DFT results

Task: estimate the r2SCAN result for H_i near the o-Hf0.5Zr0.5O2(100)/a-SiO2 interface (4.0 Å into the orthorhombic Hf0.5Zr0.5O2 from interface 2, bonded to 1 O at charge +1, bonded to 2 Hf + 1 Zr at charge -1) (remark: one site in one model; the same calculation in HSE06 missed its lab check).
Answer: defect charge transition energy (+1/-1) above the valence band edge of orthorhombic Hf0.5Zr0.5O2 3.16 eV